{"compound": "reaction TiHCpCl2* → TiCpCl2* + H* on Al-terminated Al3Ti(110)", "method": "r²SCAN+rVV10//rev-vdW-DF2", "remark": "this method puts whole depositions too far uphill; may include the slab's own magnetism", "reaction energy with each species adsorbed separately [eV]": 0.09}
{"compound": "clean Ru(0001)", "system": "reaction [C6H15O3Si]* + Ru(PhEt)(Et-chd) → [C6H15O3Si]Ru(PhEt)* + Et-chd (Ru(PhEt)(Et-chd) = (1-ethyl-1,4-cyclohexadiene)(ethylbenzene)ruthenium) at a full inhibitor layer of trimethoxy(propyl)silane (bound by Si(nPr)(OMe)3 → SiC6H15O3* + ½ H2; 1.9 per nm²), less one molecule per cell,, in-plane cell area 1.57 nm²", "method": "r²SCAN+rVV10", "remark": "not checked against measurements", "overall reaction energy, separated reactants to separated products [eV]": 2.26}
{"compound": "cyclo[CH(SiH)CHCHCHCH]* → Cp(ads) + SiH* on the Si-terminated (111) surface of NiSi2", "method": "r²SCAN+rVV10//rev-vdW-DF2", "remark": "not checked against measurements", "reaction energy with each species adsorbed separately [eV]": 0.34}
{"compound": "amorphous Si2N2O with 1.7 NH2, 3.4 OH and 3.4 NH per nm²", "system": "reaction O-H* + SiH4 → O-SiH3* + H2, 1.18 nm² cell", "method": "r²SCAN+rVV10", "remark": "not checked against measurements; its edge-sharing tetrahedra may be unusually reactive; one patch of a glass that a learned potential made; the slab has a lower form", "overall reaction energy, separated reactants to separated products [eV]": -1.01}
{"compound": "Mo(111): cyclo[C(CH2CH3)CH2CH2CH2CH2CH]* → cyclo[C(CH2CH3)CH2CH2CH2CHCH]* + H*", "method": "r²SCAN+rVV10//rev-vdW-DF2", "remark": "not checked against measurements", "reaction energy with each species adsorbed separately [eV]": -0.50}
{"compound": "*SiBr3N(CH3)2 → *SiBr2N(CH3)2 + *Br on t-WSi2(112) (tetragonal phase, Si-terminated)", "method": "rev-vdW-DF2", "remark": "not checked against measurements", "reaction energy with each species adsorbed separately [eV]": -1.65}
{"compound": "dissociation of CH2NH* into CH2N* and H* on Si-terminated hexagonal MoSi2(10-11)", "method": "rev-vdW-DF2", "remark": "not checked against measurements", "reaction energy with each species adsorbed separately [eV]": 0.13}
{"compound": "the reaction Mo(NH3)I* → MoI* + NH3* on Mo/N-terminated β-Mo2N(001)", "method": "r²SCAN+rVV10//rev-vdW-DF2", "remark": "this method puts whole depositions too far uphill; the program warned about an electronic state", "reaction energy with each species adsorbed separately [eV]": 0.08}
{"compound": "clean W(110)", "system": "reaction Hf(NMe2)4 → C8H23HfN4* + H* (by C-H scission; Hf(NMe2)4 = tetrakis(dimethylamido)hafnium) at a full inhibitor layer of CF3COOH (bound by CF3COOH → C2OF3* + O* + ½ H2; 3.4 per nm²), less one molecule per cell,, in-plane cell area 1.48 nm²", "method": "r²SCAN+rVV10", "remark": "not checked against measurements; a product has no bond to the surface, and might desorb", "energy change of reaction from isolated reactants to adsorbed products [eV]": -1.85}
{"compound": "step from cyclo[CCH2CH2CHCHCH2CH2CH]* and O* (initial state) to cyclo[CCH2CH2CCHCH2CH2CH]* and OH* (final state) on the Ir(211) facet", "method": "rev-vdW-DF2", "remark": "not checked against measurements", "reaction energy with each species adsorbed separately [eV]": -0.09}
{"compound": "hydroxylated m-ZrO2(-111) slab carrying 4.5 bridging OH per nm²", "system": "reaction C4H10O3P* + H2O → BuPO3H2 + OH* at a full inhibitor layer of butylphosphonic acid (bound by BuPO3H2 + OH* → PC4H10O3* + H2O; 4.5 per nm²), in-plane cell area 1.33 nm²", "method": "HSE06-D3(BJ)//r²SCAN+rVV10", "remark": "r2SCAN+rVV10 missed its lab check on layers' densities and losses; the reference surface relaxed to a lower form", "energy change of reaction from isolated reactants to adsorbed products [eV]": 0.46}
{"compound": "SiHCl3(ads) → SiCl3(ads) + H(ads) on the Rh(111) surface", "method": "optB88-vdW//rev-vdW-DF2", "remark": "not checked against measurements", "reaction energy with each species adsorbed separately [eV]": -1.59}
{"compound": "the reaction Al(CH3CH(CH2)CH3)(Me-amd)* → Al(Me-amd)* + CH3CH(CH2)CH3* on Al-terminated θ-CuAl2(001)", "system": "Me-amd: N,N'-dimethylacetamidinate", "method": "rev-vdW-DF2", "remark": "this method puts whole depositions too far uphill", "reaction energy with each species adsorbed separately [eV]": 0.33}
{"compound": "amorphous MoO3 surface bearing 4.1 OH groups per square nanometer, a model of the native oxide on Mo metal", "system": "reaction pyridine → C5H5N(H)* (in which the surface's O-H bond parts, with what it took from the surface in brackets), in-plane cell area 1.46 nm²", "method": "rev-vdW-DF2//r²SCAN+rVV10", "remark": "not checked against measurements; one patch of a glass that a learned potential made; other bonds change too", "energy change of reaction from isolated reactants to adsorbed products [eV]": -1.64}
{"compound": "Al(CH3)ClF(a) → AlClF(a) + CH3(a) at the Al-terminated RuAl(100) surface", "method": "optB88-vdW//rev-vdW-DF2", "remark": "this method puts whole depositions too far uphill", "reaction energy with each species adsorbed separately [eV]": 0.69}
{"compound": "porous carbon-doped oxide (SiCOH) with a methyl-to-silicon ratio of 2:3 (Si27C18O45H54 supercell)", "system": "reaction Si-O + HCl → Si-Cl + H-O of one molecule with one Si-O bond, for one representative 1.62 Å Si–O bond, attacked Si coordinated by 3 O and 1 C, leaving O by 2 Si, Si–O–Si angle 150°", "method": "rev-vdW-DF2 on r²SCAN+rVV10 geometries", "remark": "the same calculation in r2SCAN+rVV10 missed its lab check on reaction energies; the glass is a bond-switching model", "ΔEr with respect to the isolated gas molecule and the empty glass host (exothermic if < 0) [eV]": 0.46}